Q: What does HSE06+D3(BJ)//r2SCAN+rVV10 give for Fe_6 cluster on 1L-WSe2 (no reaction with the surface) (remark: the same calculation in r2SCAN+rVV10 missed its lab check; a much lower form may have been missed)?
A: The energy of the heaped or upright form less the flat-lying form is -0.95 eV.

Task: estimate the rev-vdW-DF2 result for a 3-atom Mg cluster on Si(111), with one H on each top Si atom (unreacted with the surface) (remark: the same calculation in r2SCAN+rVV10 missed its lab check; the heaped form may be barely stable, or a saddle).
Answer: energy of the heaped or upright form less the flat-lying form 0.28 eV

Task: estimate the r2SCAN+rVV10 result for Ni_4 cluster adsorbed on Al(111) (no reaction with the surface) (remark: this method missed its lab check; a larger cell may hold a lower, longer shape; rests on an intact structure that is metastable against reacting with the surface).
Answer: energy of the heaped or upright form less the flat-lying form 1.01 eV

Task: estimate the RPBE result for a 5-atom Ru cluster on W(110) (unreacted with the surface) (remark: the same calculation in r2SCAN+rVV10 missed its lab check).
Answer: energy of the heaped or upright form less the flat-lying form 2.71 eV